Calculations on an interstitial oxygen impurity just beneath the (100) face of rhodium (1.7 O atoms/nm², lowest-energy site 2.15–4.3 Å below the surface) with rev-vdW-DF2 yield a Δz of O from the topmost clean-surface atoms (positive outward) of -2.70 Å, a d$_{min}$(O–Rh) of 1.92 Å and a net charge on oxygen (Bader partitioning) of -0.81 e.

Calculations on the Pd(111) surface carrying 5.1 adsorbed bromine atoms per nm², with no termination before adsorption (0.79 nm² surface cell) with rev-vdW-DF2//r2SCAN+rVV10 (remark: its electronic state is in doubt; r2SCAN+rVV10 missed its lab check on level shifts; r2SCAN+rVV10's magnetism here may be an artefact) yield a work function of 5.37 eV and a work-function difference, modified minus unmodified surface of -0.13 eV.

With HSE06 on r2SCAN geometries, we obtain for an O atom (bonded to 3 Ga; 3.36 Å from the defect) at interstitial H (charge +1; as a hydroxyl; nearest metals Zn at 2.5 Å, Ga at 2.5 Å, Ga at 2.6 Å, Zn at 2.6 Å and Ga at 2.7 Å) in amorphous mixed oxide of indium, gallium and zinc in the atomic proportions 1:4:1 (remark: such values missed their lab check; a learned potential made the glass) a ¹⁷O QCC (C_Q) of 6.09 MHz.

Calculations on the La$_\text{Hf}$–Ta$_\text{Hf}$ complex in o-hafnium oxide [Pca2$_{1}$] (charge -3, spin 1/2, about C1 symmetry, nucleus: Ta with 6 O at 2.00 to 2.39 Å and 1 Hf at 2.93 Å, part of the defect and with the most spin) with HSE06 (remark: transition-metal guests' couplings missed their lab check; the electron may be partly the host's own; the orbital term is left out, and may be large; the isotropic part lacks core polarization; in a test radical the isotropic part was over 25% off the all-electron value) yield a ¹⁸¹Ta anisotropic hyperfine parameter b (A∥ = a + 2b) of 44.5 MHz.

Calculations on the gas-phase conversion of GeH(NH$_{2}$)$_{3}$ to Ge(NH$_{2}$)$_{4}$ via protonolysis by NH$_{3}$ with release of H$_{2}$ with ωB97M-V//ωB97X-D3(BJ) yield an Eckart tunneling correction factor for the highest transition state at 100 °C of 3.7, an Eckart tunneling correction factor for the highest transition state at 200 °C of 2.1, an Eckart tunneling correction factor for the highest transition state at 300 °C of 1.6 and an Eckart tunneling correction factor for the highest transition state at 400 °C of 1.4.

Calculations on a (110)-oriented zinc telluride surface [F-43m] (19.5 Å thick slab, relaxed (1×1) surface cell, cleaved between planes 2.16 Å apart, both surfaces terminated by Zn and Te, Zn atom 0.73 Å below the topmost atom) with r2SCAN yield a vertical shift from the bulk lattice site (positive towards the vacuum) of -0.53 Å, a lateral atomic relaxation from the bulk-truncated position of 0.44 Å, a net Bader charge of 0.56 e and a minimum Zn-Te distance of 2.585 Å.

With optB86b-vdW on r2SCAN geometries, we obtain for K on Ti's site in TiC [Fm-3m] (remark: not checked against measurements) a K impurity formation energy, referenced to bulk K and bulk Ti of 11.35 eV.

With harmonic transition-state theory on optB88-vdW//rev-vdW-DF2, we obtain for the reaction Ru(EtCp)(dmpd)* → Ru(EtCp)* + dmpd* on Ru(0001) precovered with 7.5 CO per nm² (1.59 nm² cell, dmpd: 2,4-dimethylpentadienyl) (remark: the same calculation in rev-vdW-DF2 missed its lab check on clean surfaces' barriers; the barrier may be too high, as the path starts above the reactants' lowest state; DFT didn't follow the whole path; may be too fast, as any rise to the separated fragments isn't counted) a base-10 logarithm of the forward reaction rate constant in s⁻¹ at 200 °C of -6.3, a base-10 logarithm of the forward reaction rate constant in s⁻¹ at 300 °C of -3.1 and a base-10 logarithm of the forward reaction rate constant in s⁻¹ at 400 °C of -0.8.

Calculations on the reaction MoHCp(CO)3* → MoCp(CO)3* + H* on Mo(110) precovered with 11.4 O per nm² (1.75 nm² cell) with harmonic transition-state theory on RPBE//rev-vdW-DF2 (remark: a bond is so stretched that an adsorbate may be little more than its pieces; it may split as it lands; the layer has a lower arrangement that the search missed; may be too fast, as any rise to the separated fragments isn't counted) yield a base-10 logarithm of the forward reaction rate constant in s⁻¹ at 200 °C of 5.3, a base-10 logarithm of the forward reaction rate constant in s⁻¹ at 300 °C of 6.6 and a base-10 logarithm of the forward reaction rate constant in s⁻¹ at 400 °C of 7.6.

Calculations on Bi on Zn's site in wurtzite ZnO [P63mc] (net spin 1 μB at charge +2 and 0 μB at charge +1) with r2SCAN (remark: one charge would lose its carrier to a band; this method missed its lab check) yield a (2+/+) CTL above the VBM of -0.39 eV and a (2+/+) CTL below the CBM of 1.65 eV.

Calculations on an O atom (in C2H7O3Si; bonded to 2 O) of the adsorbed product of the step O-SiHMe2* + O3 → O-SiMe2(OOOH)* (earlier: SiH2Me2 binds at O-H and loses H as H2) on hydroxylated α-cristobalite SiO$_{2}$(101) (single silanols, 4.9 OH/nm²) (areal coverage of 0.61 per square nanometer) with HSE06 ΔSCF on r2SCAN+rVV10 geometries (remark: not checked against measurements; the product may have lower forms; less sure, as electrons probably drifted into a level that the hole pulls down) yield an oxygen 1s core-level binding-energy shift relative to O bonded to 2 O in gaseous O$_{3}$ of -6.69 eV.

With LDA on r2SCAN+rVV10 geometries, we obtain for a polar o-phase (Pca21) Hf$_{0.5}$Zr$_{0.5}$O$_{2}$ (001) film with 6 layers of metal ions and vacuum on both sides (polar along c, Hf and Zr alternating plane by plane, 1×2 supercell, 2 OH⁻ added to the positive end and 2 H⁺ added to the negative end of the polarization, 1 Mg replacing Hf and 1 missing O per 53 Å² cell, dopants placed in the outermost cation layer at the negative end) (remark: the same calculation in r2SCAN+rVV10 missed its lab check; includes a lasting rearrangement of the host; the doped film is only metastable with the dopants in the middle; includes a rearrangement of a face with the dopants in the middle) a segregation energy relative to the film midplane, with E$_{seg}$ < 0 meaning segregation is favourable of -1.349 eV per Mg.

With r2SCAN with semicore states, we obtain for a Ga atom (bonded to 5 O at 1.83 to 2.03 Å) in amorphous form of Ga$_{2}$O$_{3}$ (sample 5, generated by quenching, no defect introduced) (remark: such values missed their lab check; a learned potential made the glass) a gallium-71 quadrupolar coupling C_Q of 15.3 MHz.

Calculations on interstitial H in amorphous In-Sn oxide (In:Sn = 5:1) (mean over sites) with DD-PBE0 + transition-state theory with r2SCAN prefactors (remark: a learned potential made the glass; not checked against measurements; in r2SCAN it would probably ionise first at most sites; a larger cell would probably lower r2SCAN's barrier at some sites) yield a log10(rate/s⁻¹) at T = 100 °C, metal-bound H hopping to another metal by the lowest-barrier path, charge -1 of 2.4, a log10(rate/s⁻¹) at T = 250 °C, metal-bound H hopping to another metal by the lowest-barrier path, charge -1 of 5.6 and a log10(rate/s⁻¹) at T = 400 °C, metal-bound H hopping to another metal by the lowest-barrier path, charge -1 of 7.4.

Calculations on a (11-20)-oriented molybdenum phosphide surface [P-6m2] (WC-type structure, 16.2 Å slab, cut between atomic planes 1.62 Å apart, with Mo and P outermost on both sides, reconstructed in a cell of 3.18 × 11.21 Å, on one of the slab's two faces, for the Mo atom 1.12 Å below the outermost atom) with r2SCAN (remark: r2SCAN probably overstates the clean faces' magnetism; may depend on the slab's thickness) yield a net Bader charge of 0.70 e, a nearest-neighbor Mo–P distance (smaller of 2 distinct values) of 2.407 Å and a nearest-neighbor Mo–P distance (larger of 2 distinct values) of 2.41 Å.

Calculations on Ca on Al's site in Al4Sb3As [P-43m] (an ordered alloy) with DD-RSH-CAM (remark: not converged with the cell's size; this method missed its lab check on levels) yield a 0–0 transition energy for electron capture starting from charge state 0 of 1.23 eV, a reorganization energy for electron capture by the q = 0 defect of 0.26 eV, an average vibrational quantum for electron capture by a centre of charge 0 of 20 meV, a classical activation energy for non-radiative electron capture by a centre of charge 0 of 0.92 eV, an emission peak energy for radiative electron capture in charge state 0 of 0.97 eV and a PL band width W(300 K) for electron capture by the 0 state of 0.28 eV.

With r2SCAN+rVV10, we obtain for the ligand transfer F* + HBr → Br* + HF, which hands Br to a top Sn atom (originally bonded to 5 O and 1 F) on fluorinated rutile SnO$_{2}$(110) surface with F coverage of 9.3 nm⁻² (1.29 nm² surface cell) (remark: this method missed its lab check on barriers; sensitive to the slab's thickness) an E$_{a}$ from the adsorbed state of 0.84 eV, a transition-state energy relative to the separated reactants of 0.50 eV and an E$_{TS}$ − E$_{products}$(ads) of 1.26 eV.

With r2SCAN, we obtain for H_i near the SiO$_{2}$/GaN(1-100) interface (d = 2.1 Å from interface 1 into a-SiO$_{2}$, bonding: 1 O (q = +1), 1 Ga (q = -1)) (remark: one site in one model; shallow levels aren't counted) a stable charge state q for E$_{F}$ anywhere in the GaN band gap of 1 e.

With DD-PBE0 on HSE06 geometries, we obtain for Ca on Al's site next to F on O's site in alpha-Al2O3 [R-3c] (charge +1, spin 1/2, about C1 symmetry, nucleus: Ca with 5 O at 2.07 to 2.30 Å and 1 F at 2.10 Å, part of the defect, 4.06 Å from the atom with the most spin) (remark: the sign means little, as η is near 1) a quadrupole coupling constant e²qQ/h of ⁴³Ca of 3.47 MHz.

Calculations on the Nb$_\text{Zr}$–F$_\text{i}$ complex in monoclinic zirconia [P2$_{1}$/c] (charge +1, spin 1/2, about C1 symmetry, nucleus: Zr with 7 O at 2.07 to 2.26 Å, 2.2 Å from the atom with the most spin) with r2SCAN on HSE06 geometries (remark: a lower, rearranged state exists; the isotropic part is numerically unsure by about 3 MHz; the isotropic part lacks core polarization; in a test radical the isotropic part was over 25% off the all-electron value) yield an isotropic hyperfine parameter a for zirconium-91 of 9.23 MHz.

Calculations on Al(CH$_{2}$CHCH$_{2}$)I surface species on a Ni$_{2}$Al$_{3}$(10-11) slab with aluminum termination with RPBE//rev-vdW-DF2 (remark: the same calculation in rev-vdW-DF2 missed its lab check; some starts fell apart, so it may be short-lived) yield an E$_{f}$ (vs. Al(s), CH$_{4}$(g), HI(g), H$_{2}$(g)) of 1.26 eV.

Calculations on the 10 O atoms (those within 4 Å of the defect) at an O vacancy (charge 0; the missing O was bonded to 1 In and 2 Zn; nearest metals In at 1.2 Å, Zn at 1.8 Å, Zn at 1.8 Å, In at 3.4 Å and Zn at 3.5 Å) in non-crystalline In-Zn oxide of metal composition In:Zn = 1:1 with r2SCAN (remark: not checked against measurements; a learned potential made the glass) yield a site-averaged initial-state O 1s CLBE shift relative to the same sites without the defect of 0.01 eV.

Calculations on the reaction of the OH⁻ anion with AlCl2(H2O)–AsH2 (model compound for AlAs) that cleaves the Al–As linkage in water (3 more waters included explicitly, 1 mol dm⁻³ etchant, proceeds by hydrolysis) with B3LYP-D4/C-PCM (remark: this method missed its lab check; the metal has fewer neighbors than in many solids, so may react far more easily than its film; the metal may hold too few waters; ωB97M-V's barriers on metals are below measured ones) yield a Gibbs free energy at 25 °C of the upper point relative to the lower point (points taken from the ωB97M-V barrier) of 52.7 kJ/mol.

Calculations on one adsorbed zirconium atom at a step with a triangular microfacet (B type) on the (111) surface of iridium with transition-state theory on PBEsol with r2SCAN+rVV10's prefactor (remark: the same calculation in r2SCAN+rVV10 missed its lab check on barriers) yield a hopping rate per path along the step edge, at its foot, at 25 °C of 1000 s⁻¹, a hopping rate per path along the step edge, at its foot, at 100 °C of 73000 s⁻¹, a hopping rate per path along the step edge, at its foot, at 250 °C of 9.6e+06 s⁻¹ and a hopping rate per path along the step edge, at its foot, at 400 °C of 1.4e+08 s⁻¹.